According to DFT (PBEsol), Mg2HgZn5Se8 in P3m1 (-1.5% uniaxial strain along [11-20]) has a calculated band gap of 0.5 eV.
According to DFT (PBEsol), LaRuGa5 in P4/mmm has an elastic constant C44 of 61.02 GPa, a Poisson's ratio (Hill average) of 0.248, a longitudinal speed of sound in a polycrystal of 4.767 km/s, a transverse speed of sound in a polycrystal of 2.761 km/s and an elastic Debye temperature of 341.8 K.